compound	symmetry	method	ΔH_f [eV per atom]
ordered Cs0.5Na0.5MgAs	No. 99	optB88-vdW	-0.8
BiRuNb	No. 216	DFT-r2SCAN	-0.1